Simulation summary

Compound & Symmetry & Case & Theory & Remark & Average outward relaxation of the first-neighbor shell around the defect [Å] & Largest displacement magnitude among host-lattice atoms [Å] \\
\hline
Sn₂Ge₃SSe₄ & Cm & neutral Ge vacancy defect (site 1 of 3), periodic cell with 30 atoms & GGA-PBEsol & - & 0.114 & 0.245 \\
Au₇Cu₂ & P6̄2m & neutral Cu vacancy defect, periodic cell with 27 atoms & r²SCAN & - & 0.004 & 0.142 \\
Ba₂Sc₂Sb₂P & I4/mmm & neutral P-on-Sb antisite, periodic cell with 35 atoms & r²SCAN & - & -0.242 & 0.243 \\
CuGaBr₄ & I4̄ & neutral Ga vacancy defect, periodic cell with 30 atoms & HSE & - & -0.043 & 0.568 \\
HfRu₃C & Pm3̄m & neutral C vacancy defect, periodic cell with 40 atoms & r²SCAN & - & -0.008 & 0.077 \\
Ta₃W₂N₅ & Amm2 & neutral Ta vacancy defect (site 3 of 3), periodic cell with 50 atoms & r²SCAN & - & 0.086 & 0.107 \\
Ge₇Si₉ & Cm & neutral Si vacancy defect (site 4 of 9), periodic cell with 48 atoms & r²SCAN & doubtful: a label or description may not fit the structure that was computed & -0.561 & 1.930 \\
Ga₂NAs & R3m & neutral Ga-on-As antisite, periodic cell with 28 atoms & r²SCAN & - & -0.020 & 0.145 \\
Al₆P₃AsSb₂ & P3m1 & neutral Sb-on-As antisite, periodic cell with 48 atoms & HSE & - & 0.126 & 0.138 \\
Cd₃Ga₂GeO₈ & Cm & neutral Cd vacancy defect (site 2 of 3), periodic cell with 28 atoms & r²SCAN & - & -0.219 & 1.898 \\
Hf3Zr4CN6 & P1 & neutral N vacancy (site 2 of 6), 28-atom cell & r²SCAN & - & 0.050 & 0.077 \\
Ba₂Rh₃IrSn₄ & P4̄m2 & neutral Rh vacancy defect (4-fold site), periodic cell with 30 atoms & r²SCAN & - & -0.156 & 0.197 \\
In₇GaP₄As₄ & Pmm2 & neutral P-on-As antisite (next to 4 In), periodic cell with 32 atoms & r²SCAN & - & -0.060 & 0.061 \\
YGe₂TaO₈ & I4̄m2 & neutral Ge vacancy defect (site 2 of 2), periodic cell with 36 atoms & r²SCAN & - & 0.070 & 0.322 \\
In₅AlN₄As₂ & P3m1 & neutral As vacancy defect (next to 4 In), periodic cell with 36 atoms & r²SCAN & - & -0.350 & 0.399 \\
NbW₂SnS₈ & P3m1 & neutral S vacancy defect (site 1 of 8), periodic cell with 36 atoms & r2SCAN+rVV10 & - & 0.011 & 0.117 \\